Calculated properties

Formula; Space group; System; Theory; Result
gamma-CuI; F-43m; (110) surface, 4.2 Å film; DFT-PBEsol; "average distance from each atom to its closest neighbor 2.505 Å; extent of the slab's atomic coordinates along the surface normal 2.493 Å; minimum nearest-neighbour distance 2.505 Å"
Mg3Cd; -; (10-11) thin film, ~7 Å thick, outermost Cd replaced by Au; DFT-PBEsol; "average distance from each atom to its closest neighbor 2.797 Å; distance between the outermost atomic planes 6.700 Å; substituent–host nearest-neighbor distance in the film 2.671 Å"
Sc3GaN4(100); I4/mmm; thickness t = 11.2 Å; DFT-PBE; "average distance from each atom to its closest neighbor 2.173 Å; extent of the slab's atomic coordinates along the surface normal 8.934 Å; minimum nearest-neighbour distance 2.112 Å"
strontium iodide (SrI2); Pnma; (001) face, thickness t = 12.8 Å; DFT-PBE; "average distance from each atom to its closest neighbor 3.234 Å; extent of the slab's atomic coordinates along the surface normal 14.63 Å; minimum nearest-neighbour distance 3.125 Å"